[r2SCAN+rVV10] (CH3)2AlCl adsorbed on unterminated InAs(110), intact molecule, surface coverage 0.64 nm^-2 (remark: this method missed its lab check): E_ads (vs. ½ [AlMe2Cl]2) = -0.92 eV
[HSE06 (relaxed in HSE06)] interstitial O in amorphous InGaZnO4 (cooled at 270 K/ps), at a site where it rests at charge 0 as a peroxide ion, with O bonded to Ga at 1.95 Å, Zn at 2.02 Å, and O bonded to Zn at 1.95 Å, In at 2.15 Å, Fermi level at the conduction band minimum, against ½O2 (remark: a learned potential made the glass; not checked against measurements, and a related check on crystals missed; one site in one model): E^f (q = 0) = 0.65 eV, E^f (q = -1) = 0.02 eV, E^f (q = -2) = -1.38 eV